Simulation summary

compound	space group	system	method	remark	result
TlRuOCl4	-	selenium substituting for chlorine (Se_Cl) in a sheet, substituted fraction x = 1/16	r²SCAN	-	near-Fermi-level density of states (DOS, window half-width ≈ 0.4 eV) 0.349 states/eV per atom
Zn3Rh2Y	P6/mmm	neutral missing rhodium atom (v_Rh), 36-atom host supercell	HSEsol	-	near-Fermi-level density of states (DOS, window half-width ≈ 0.4 eV) 0.413 states/eV per atom
CoPdO2 delafossite	-	zirconium substituting for palladium (Zr_Pd), substituted fraction x = 1/7	r²SCAN	-	near-Fermi-level density of states (DOS, window half-width ≈ 0.4 eV) 0.212 states/eV per atom
GaAg2SrGe	I4mm	lead substituting for silver (Pb_Ag), substituted fraction x = 1/10	r2SCAN+SOC	-	near-Fermi-level density of states (DOS, window half-width ≈ 0.4 eV) 0.349 states/eV per atom
AlZrHf	P6_3/mmc	-	HSE06	-	near-Fermi-level density of states (DOS, window half-width ≈ 0.4 eV) 0.697 states/eV per atom; isotropic shear modulus μ (Hill approximation) 63.35 GPa; E_VRH 160.1 GPa; elastic stiffness coefficient c11 199.6 GPa; elastic stiffness coefficient c12 101.7 GPa; elastic stiffness coefficient c13 53.82 GPa
Sc4CSe2S	I-4m2	-	BEEF-vdW	-	near-Fermi-level density of states (DOS, window half-width ≈ 0.4 eV) 0.424 states/eV per atom
NbTi3S8	P-3m1	-	r2SCAN+rVV10	-	near-Fermi-level density of states (DOS, window half-width ≈ 0.4 eV) 0.368 states/eV per atom
Cr6LaS8	R-3	-	HSE06	-	near-Fermi-level density of states (DOS, window half-width ≈ 0.4 eV) 0.368 states/eV per atom
CaLaPdCu	F-43m	Sr substituting for La, 1 in 8	HSE06	-	near-Fermi-level density of states (DOS, window half-width ≈ 0.4 eV) 0.538 states/eV per atom
Sn2AlBa3O9	P-3m1	neutral aluminum self-interstitial (Al_i), 30-atom host supercell	r2SCAN+rVV10	-	near-Fermi-level density of states (DOS, window half-width ≈ 0.4 eV) 0.048 states/eV per atom
In2Ca2SrGe	Cmcm	-	HSE06	-	near-Fermi-level density of states (DOS, window half-width ≈ 0.4 eV) 0.344 states/eV per atom
Ni2Y5As	Fmmm	neutral yttrium self-interstitial (Y_i), 32-atom host supercell	r²SCAN	-	near-Fermi-level density of states (DOS, window half-width ≈ 0.4 eV) 0.786 states/eV per atom
Zn5Sr	P6/mmm	zirconium substituting for strontium (Zr_Sr), substituted fraction x = 1/6	r2SCAN+D3(BJ)	-	near-Fermi-level density of states (DOS, window half-width ≈ 0.4 eV) 0.352 states/eV per atom
BiIn	P-6m2	mercury substituting for indium (Hg_In), substituted fraction x = 1/18	SCAN+rVV10	doubtful: the cells may differ in a second way, such as a distortion that only some of them made, so their differences needn't come from the stated change	near-Fermi-level density of states (DOS, window half-width ≈ 0.4 eV) 0.465 states/eV per atom
Cu4PtLa	P-6m2	cobalt substituting for platinum (Co_Pt), substituted fraction x = 1/6	HSE06	-	near-Fermi-level density of states (DOS, window half-width ≈ 0.4 eV) 0.380 states/eV per atom
Ga2Zr	Cmmm	-	r2SCAN+rVV10	-	near-Fermi-level density of states (DOS, window half-width ≈ 0.4 eV) 0.332 states/eV per atom
Ga3RhSr	I4mm	neutral missing rhodium atom (v_Rh), 25-atom host supercell	rMS-RPBEl	-	near-Fermi-level density of states (DOS, window half-width ≈ 0.4 eV) 0.508 states/eV per atom
Cu3AsS4	P-43m	germanium substituting for sulfur (Ge_S), substituted fraction x = 1/16	PBEsol+D3(BJ)	doubtful: the average over energy may be far from the value at the Fermi level itself, and can even change the other way	near-Fermi-level density of states (DOS, window half-width ≈ 0.4 eV) 0.382 states/eV per atom
La3Au2Ag3	P31m	-	OFR2	-	near-Fermi-level density of states (DOS, window half-width ≈ 0.4 eV) 0.771 states/eV per atom
Ca2MgCu4Si3	P-4m2	Sb substituting for Si (4-fold site), 1 in 12	r2SCAN+SOC	-	near-Fermi-level density of states (DOS, window half-width ≈ 0.4 eV) 0.368 states/eV per atom
Ti4SiN2	Cmcm	neutral titanium-on-silicon antisite defect (Ti_Si), 42-atom host supercell	PBEsol	-	near-Fermi-level density of states (DOS, window half-width ≈ 0.4 eV) 0.554 states/eV per atom
HfZrNb2N4	P3m1	-	r²SCAN	-	near-Fermi-level density of states (DOS, window half-width ≈ 0.4 eV) 0.259 states/eV per atom
Sn4AgAuCo2	P2/m	neutral cobalt-on-tin antisite defect (Co_Sn) (next to 2 Ag, 1 Au, 3 Co and 3 Sn), 32-atom host supercell	LDA	-	near-Fermi-level density of states (DOS, window half-width ≈ 0.4 eV) 0.737 states/eV per atom; spin polarization near the Fermi level -10.45 %; total spin moment ms of the cell 3.095 Bohr magnetons; largest atomic spin magnetic moment 1.769 Bohr magnetons
W3NbSe8	Imm2	iron substituting for tungsten (Fe_W) (site 1 of 2), substituted fraction x = 1/6	r2SCAN+rVV10	-	near-Fermi-level density of states (DOS, window half-width ≈ 0.4 eV) 0.100 states/eV per atom
Sn4S5SeTe2	Pm	Sb substituting for S (site 3 of 5), 1 in 10	N12	-	near-Fermi-level density of states (DOS, window half-width ≈ 0.4 eV) 0.276 states/eV per atom
Cr2CoSSe3	P1	-	r²SCAN	-	near-Fermi-level density of states (DOS, window half-width ≈ 0.4 eV) 0.338 states/eV per atom; largest atomic spin magnetic moment 2.816 Bohr magnetons
CaSi2	I4_1/amd	cadmium substituting for calcium (Cd_Ca), substituted fraction x = 1/18	r²SCAN	-	near-Fermi-level density of states (DOS, window half-width ≈ 0.4 eV) 0.280 states/eV per atom
Ba2ScPd4Sb3	P-4m2	neutral Pd vacancy (site 2 of 3), 30-atom cell	HSE06	-	near-Fermi-level density of states (DOS, window half-width ≈ 0.4 eV) 0.429 states/eV per atom
Al2C	P6_3/mmc	zinc substituting for aluminum (Zn_Al), substituted fraction x = 1/36	r2SCAN+SOC	-	near-Fermi-level density of states (DOS, window half-width ≈ 0.4 eV) 0.078 states/eV per atom
SnGaMg14	P-6m2	neutral tin-on-magnesium antisite defect (Sn_Mg) (next to 1 Ga, 10 Mg and 1 Sn), 32-atom host supercell	PBEsol	-	near-Fermi-level density of states (DOS, window half-width ≈ 0.4 eV) 0.415 states/eV per atom
Co12Sc2P7	P-6	neutral cobalt-on-scandium antisite defect (Co_Sc) (12-fold site), 42-atom host supercell	v2-sregTM	doubtful: the average over energy may be far from the value at the Fermi level itself, and can even change the other way	near-Fermi-level density of states (DOS, window half-width ≈ 0.4 eV) 0.589 states/eV per atom; spin polarization near the Fermi level -5.19 %
TiZr2HfN4	P3m1	neutral missing nitrogen atom (v_N) (next to 3 Hf and 3 Zr), 32-atom host supercell	optB88-vdW	-	near-Fermi-level density of states (DOS, window half-width ≈ 0.4 eV) 0.347 states/eV per atom